DFT results

According to ωB97M-V//ωB97X-D3(BJ), gas-phase negative ion formation via e⁻ + GeH(CF3) → Ge(CF3)⁻ + H (remark: not checked against measurements) has a thermodynamic threshold energy at 0 K of 1.22 eV.